Computed values

PBEsol on r²SCAN geometries run on pair of Ru(0001) electrodes separated by amorphous Al2O3, model's 26 Al atoms bonded to five O in the amorphous Al2O3 in a stack (remark: atoms' shifts narrowly missed their lab check; one small model of the interface; the stack has a lower, rebuilt form; the shift's zero is unsure by a few tenths of an eV; the frozen core made Al's shifts 12% off in test molecules) finished: average initial-state Al 2p chemical shift referenced to the mean peak position in amorphous Al2O3 between 3 and 5.5 Å from the metal = 0.04 eV, minimum initial-state contribution to the Al 2p binding-energy shift, measured from the mean line 3 to 5.5 Å into the amorphous Al2O3 from the metal = -0.51 eV, maximum initial-state Al 2p binding energy minus the mean value in the amorphous Al2O3 layer 3–5.5 Å from the metal = 0.68 eV